Simulation summary

Li₂CrO₃ in C2/m / r²SCAN+U / modulus of elasticity in shear: 94 GPa / modulus of elasticity in tension: 229 GPa
YScTe₂Se₂ in P-1 / r2SCAN / bulk modulus B0: 43 GPa
ThSn₆Ru₄Te₆ in R-3, no spin / r2SCAN / mass density: 8.41 g/cc / energy of cohesion: 4.18 eV per atom
SbS₂(311) surface in C2/m / r²SCAN+rVV10 / surface energy per unit area: 0.4 J m⁻²
ScNb₄B₆P₂ in P-6m2, spin-orbit: if heavy / linear response in r²SCAN / λ: 0.28
Li₂PdAg₂ in P4/mmm / rev-vdW-DF2 / mass density: 7.57 g/cc / signed distance to the hull of all other phases (positive above): 18 meV per atom / N(EF): 0.24 per eV per atom
WC-type MoN / r2SCAN / formation energy per atom: -0.4 eV per atom [experiment: MoN (phase not stated): formation enthalpy = -17 kcal/mol]
LiGaSiSe₄ in I-4 / r²SCAN+rVV10 / bulk modulus B0: 34 GPa
Zr₂MoTc in Fm-3m / PBEsol / mean atomic volume: 18 A^3/atom
Pt₂InBi in P-6m2 / r²SCAN, intrinsic part, bands filled at 300 K / r2SCAN SHC: 200 ħ/e S/cm / r2SCAN spin Hall conductivity with spin polarization parallel to the spin current: 89 ħ/e S/cm
InSiSe3 in C2/m / HSE06, with r²SCAN's spin-orbit correction / theoretical band gap energy Eg of the photodiode material: 1.81 eV
Ba₈Hf₃Zr₅O₂₄ in Pm-3m / r2SCAN / mean atomic volume: 15 A^3/atom
KLaMn₂O₆ in Fm-3m / r²SCAN+U / largest atomic magnetic moment: 2.49 μ_B / Js: 0.00 T / E(lowest non-FM order) − E(FM): -81 meV per magnetic atom
Rb4FeCrO8 in P21/m / r²SCANh (remark: the magnetic order is undecided) / magnetic moment: 0.1 μB/atom
V₅Si₃B in P6₃/mcm / r2SCAN / mass density: 5.43 g/cc / signed distance to the hull of all other phases (positive above): 1 meV per atom / energy of cohesion: 5.52 eV per atom / N(EF): 0.56 per eV per atom
LiAlAs₂ in Pca2₁ / r²SCANh (remark: without LO-TO splitting) / highest Γ-point phonon frequency: 408 cm⁻¹